DFT results

With DFT-r2SCAN, we obtain for a Zn atom (bonded to 5 O; 3.44 Å from the defect) at interstitial H (charge +1; as a hydroxyl; nearest metals Zn at 2.3 Å, Ga at 2.4 Å, Zn at 2.4 Å, In at 2.6 Å and Zn at 2.7 Å) in a-InGaZnO4 cooled at a rate of 3 × 10¹² K/s (remark: such values missed their lab check; a learned potential made the glass) a nuclear quadrupole coupling constant C_Q of ⁶⁷Zn of 26.9 MHz and an asymmetry parameter η of the electric field gradient tensor of 0.24.